{"compound": "Ga2NP", "space_group": "R3m, no. 160", "method": "MACE-MPA-0+D3(BJ) (machine-learned potential)", "cell volume per atom [Å^3/atom]": 15.6}
{"compound": "B2GaPSb2", "space_group": "Amm2, no. 38", "method": "rVV10", "cell volume per atom [Å^3/atom]": 20.9}